Simulation summary

YSb4Te7 [P-3m1], Si substituting for Sb (6-fold site), 1 in 12 by r²SCAN+D3(BJ) (remark: doubtful: it includes the strain energy of another functional's geometry) → substitution energy E_sub 0.36 eV
ordered Hg₀.₂Zn₀.₈Te [No. 119], As substitutional on Te (As_Te) (site 1 of 3), site fraction 1/25 by PET-OMat-S+D3(BJ) (machine-learned potential) → substitution energy E_sub 0.80 eV